Computed values

formula & symmetry & case & functional & result & expt. \\
\hline
WTaN2 & P-6m2, no. 187 & - & DFT (PBE) & electronic density of states near the Fermi level (within about 0.4 eV) 0.392 states/eV per atom & - \\
Sn2KAsBr2 & P-6m2, no. 187 & (11-20) surface, 6.3 Å film & hybrid DFT (HSE06) & E_vac − E_VBM 4.7 eV & - \\
Cd2SSe & P3m1 & neutral S-on-Se antisite (site 2 of 2), 32-atom cell, from the pure elements & DFT (PBEsol) & formation energy E_f -0.1 eV & - \\
PdNiSi2 & Pmn21 & (100) surface, 6.8 Å film & DFT (PBE) & E_surf 1.5 J/m2 & - \\
Si2CGe & Pmn2_1, no. 31 & Al_Si defect (3-fold site), 12.5% Al & DFT-LDA & electronic density of states near the Fermi level (within about 0.4 eV) 0.108 states/eV per atom & - \\
MnFe2Ni3 & Pmmm & (110) surface, 6.1 Å film & PET-OMat-S (machine-learned potential) & E_surf 2.0 J/m2 & - \\
orthorhombic ZnSiN2 & Pna21 & - & DFT (PBEsol) & atomic volume 10 Å³/atom & - \\
Al2PAs & R3m & (11-20) surface, 7.9 Å film & HSE03 & E_vac − E_CBM 4.2 eV & - \\
Ag3Mg & I4/mmm, no. 139 & (100) surface, 8.2 Å film & DFT (PBEsol) & work function 4.1 eV & - \\
Cr2BrCl5 & - & 2D form & DFT (PBE) & calculated energy band gap 1.8 eV & - \\
PbSnZr2H6 & Amm2, no. 38 & - & PET-MAD-S 1.6 (machine-learned potential) & enthalpy of formation -0.2 eV/atom & - \\
rock-salt NbC & Fm-3m & (001) surface, 13.5 Å film & DFT (PBEsol) & work function 3.8 eV & NbC (Fm-3m): work function 4.02 eV (298 K) \\
NbTiN2 & Pmm2, no. 25 & - & DFT (PBE) & lattice constant a 2.793 angstrom; b-axis lattice constant 2.929 angstrom; c 5.082 angstrom & - \\
Al3N2As & P3m1, no. 156 & - & DFT (PBEsol) & calculated energy band gap 0.0 eV & - \\
Zn4TeO3 & P-43m, no. 215 & - & DFT (PBE) & density ρ 5.739 g/cm³; mean distance to the closest neighbouring atom 2.140 angstrom; lattice constant a 5.020 angstrom; average bond length from O to its 4 closest atoms 2.090 angstrom & - \\
SiPb & P6_3mc, no. 186 & (11-20) surface, 4.4 Å film & PBE+D3(BJ) & E_vac − E_VBM 4.7 eV & - \\